DFT results

formula; symmetry; system; theory; remark; average volume per atom [Å³/atom]
MoNbSe₄; P6̄m2; -1.2% biaxial strain parallel to (0001); GFN1-xTB (tight binding); doubtful: it relaxed to a cell whose proportions differ from the given one's by over 8%; 18.4
PtRu₇; P4/mmm; -; PET-OMat-S (machine-learned potential); -; 14.5
RhPtAl2; P4/mmm; -; PW91; -; 14.2
MoSSe; P6₃mc; +2.25% biaxial strain parallel to (0001); GFN1-xTB (tight binding); doubtful: it relaxed to a cell whose proportions differ from the given one's by over 8%; 19.7
ZrNbN2; P-6m2; -; PET-OMat-S (machine-learned potential); -; 11.5
Co₂CaSr₃O₆; Cm; -; PBE+U; -; 14.6
SnGeSi₂O₈; Cmm2; uniaxial strain ∥ [100]: -3%; rigid-ion Morse (force field); -; 9.3
SiGe; I2₁2₁2₁; -; DFT-PBEsol; -; 21.3